hydroxylated m-HfO2(-111) (2.3 terminal OH nm⁻², 2.3 bridging OH nm⁻²), reaction O-H* + Hf(MeCp)2Me(OMe) → O-Hf(MeCp)2(OMe)* + CH4 (first ligand exchange), 1.31 nm² supercell by r2SCAN+rVV10 (remark: other bonds change too) -> length of the new Hf-O bond in the product 1.92 Å